DFT-r2SCAN run on Np2Ru3Ge [R-3m] finished: formation energy = -0.5 eV per atom